Compound & System & Functional & Remark & E$_{pass}$ with O$_2$ and H$_2$ molecules, E$_F$ at midgap of Si$_{0.75}$Ge$_{0.25}$, negative means exothermic [eV] & ΔE$_r$ of passivation by H$_2$O releasing 1/2 H$_2$ (ΔE$_r$ < 0 exothermic), E$_F$ = midgap of Si$_{0.75}$Ge$_{0.25}$ [eV] \\
\hline
Ge dangling bond (backed by two Si and one Ge) with added OH near the interface of SiO2 on relaxed Si0.75Ge0.25(001) & 0.9 Å into the Si0.75Ge0.25 from interface 1 & hybrid DFT (HSE06) & one site in one model; the site was built around H, so may be tight; a lower structure may be missing; not checked against measurements & -3.45 & -0.84 \\